CdGe2I6 (P-3m1), In replacing Ge (InGe), 1 out of 8 by rev-vdW-DF2 (remark: doubtful: the moment doesn't fit the electron count, so bands are partly filled on this k-mesh) → total spin magnetic moment of the cell 0.556 μB, maximum site-projected spin moment 0.155 μB
SrAl4 (I4/mmm), neutral Al vacancy defect (VAl) (5-fold site), 25-atom cell, Sr-rich growth conditions by DFT (PBEsol) → formation energy E_f 0.58 eV